Computed values

[HSE06] ZnNa₂H₄ (space group I-42d): theoretical band gap = 4.49 eV
[r2SCAN] MoMgN₂ (space group R3m): theoretical band gap = 0.96 eV
[an optimally tuned hybrid with spin-orbit coupling] Zn₂MgSe₃ (space group I-4m2): theoretical band gap = 3.44 eV
[HSE06] LuHO (space group P4/nmm): theoretical band gap = 3.08 eV
[r2SCAN] LaHgCd (space group P6/mmm): theoretical band gap = 0.00 eV
[HSE06] ThBa₃Se₇ (space group Imm2): theoretical band gap = 1.84 eV
[PBE0] Lu5B3O12 (space group P63/m): theoretical band gap = 4.72 eV
[r2SCAN] Cu₄Rb₃Se₈ (space group P4/m): theoretical band gap = 0.00 eV
[r²SCAN+U] La2Mn7O10 (space group P-1): theoretical band gap = 1.73 eV
[r2SCAN] alpha-hafnium nitride bromide: theoretical band gap = 2.52 eV
[HSE06] BeBaSiO₄ (space group P31c): theoretical band gap = 6.36 eV
[HSE06] beryllium fluoride (space group I-42d): theoretical band gap = 10.42 eV
[HSE06] CdHgSrF₆ (space group P-6): theoretical band gap = 4.75 eV
[HSE06] GaHgCl₄ (space group C2/m): theoretical band gap = 3.67 eV
[r²SCAN+rVV10] Ru₅La₁₀Br₄ (space group C2/m): theoretical band gap = 0.00 eV
[HSE06] Mg₂P₂O₇·2H₂O (space group C2): theoretical band gap = 7.50 eV